Calculated properties

When Ag5Al2 (space group R-3m) is calculated with r2SCAN meta-GGA, the E_f is 0.0 eV per atom. We ran HSE06 hybrid DFT on the (10-10) surface of Sr2Cu3Al6 (space group P-62m) (20.1 Å film) and found that its electron work function is 2.9 eV.